[r²SCAN+rVV10 on rev-vdW-DF2 geometries] Si(111), with one OH on each top Si atom, ordered monolayer of the silanetriol C8H20O3Si (O-H* + R-Si(OH)3 → O-Si(OH)2R* + H2O, R = octyl), 2-molecule cell, 3.13 molecules/nm² (remark: not checked against measurements; the silanes aren't cross-linked): reaction energy per molecule relative to the uncoated surface and gas-phase molecules (negative = favorable) = -1.62 eV
[LAK on r²SCAN geometries] amorphous Ga2O3, O atom (bonded to 3 Ga; 2.69 Å from the defect) (the higher in coupling of 2 such) at an O vacancy holding one H (charge +1; as H on metal; the missing O was bonded to 3 Ga; nearest metals Ga at 2.0 Å, Ga at 2.0 Å, Ga at 2.2 Å, Ga at 3.1 Å and Ga at 3.3 Å) (remark: such values missed their lab check; a learned potential made the glass): ¹⁷O quadrupole coupling constant (C_Q) = 5.81 MHz